First-principles data

Q: What does r2SCAN+rVV10//rev-vdW-DF2 give for the Rh(CH2CHCH2)2* + H* → Rh(CH2CHCH2)* + CH3CHCH2* step on the (110) surface of RhAl with mixed Al/Rh termination (remark: the same calculation in rev-vdW-DF2 missed its lab check)?
A: The activation barrier from the separately adsorbed reactants is 0.97 eV.

Q: What does harmonic transition-state theory on RPBE//rev-vdW-DF2 give for the formation of Ni(TMEDA)Cl* and AlCl3* from Ni(TMEDA)Cl2* and AlCl2* over Al/Ni-terminated NiAl(110) (tmeda: tetramethylethylenediamine) (remark: the saddle is only one stage's, and another may be higher; DFT didn't follow the whole path)?
A: The log10 of the backward rate constant in s⁻¹ (300 °C, per site at unit coverages) is 2.4.

Q: What does B2GP-PLYP-D3(BJ)//ωB97X-D3(BJ) give for the gas-phase electron–WCl5(C2H4) collision process yielding the WCl4(C2H4)⁺ fragment ion, a neutral Cl atom and 2 free electrons (remark: not checked against measurements)?
A: The thermochemical threshold energy at 0 K is 10.51 eV.

Task: estimate the PBEsol + Boltzmann transport with a constant mean free path result for BaRu2P2 (space group I4/mmm) (r2SCAN structure) (remark: the same calculation in r2SCAN missed its lab check).
Answer: apparent carrier density from the size of the mean Hall coefficient at 295 K 2.96 ×10²² cm⁻³ and Hall mobility at 295 K per nm of mean free path 0.899 cm²/(V s)